{"compound": "Ca2PbAlF9", "space_group": "P-1", "system": "at 300 K", "method": "r2SCAN+rVV10", "frequency below which heat is carried in 100 nm grains (50%) [cm-1]": 70, "frequency below which heat is carried in 100 nm grains (90%) [cm-1]": 322}
{"compound": "ZnCrF6", "space_group": "R-3", "method": "r2SCAN+U", "remark": "without LO-TO splitting", "highest zone-center phonon [cm⁻¹]": 643}